First-principles data

Na$_{3}$AgLi$_{4}$Se$_{4}$ (P-43m) by PET-OMat-S (machine-learned potential) -> cell volume per atom 22 A^3/atom